We ran evGW0@r²SCAN on Ba2BeN2 (I4/mmm) (+1.5% uniaxial strain along [100], other dimensions held) and found that its calculated band gap is 1.60 eV.